When Ti3Cr3Si2 [R32] is calculated with MS1 (remark: doubtful: it includes the strain energy of another functional's geometry), the ΔE_mix vs. Pm3̄n Ti₃Si and Pm3̄n Cr₃Si is 45.51 meV/atom.